r2SCAN+U run on CrF8Li2Tl (Cmmm, no. 65) finished: DOS effective mass m_d* of the conduction band = 0.54 m_0, N_C (300 K) = 1e+19 cm^-3, energy difference from the first conduction band to the next with the same spin = 2.76 eV, separation between the spin-up and spin-down conduction band minima = 0.16 eV, hole effective mass m_p* = 22 m_0, m_h* (DOS) = 11 m_0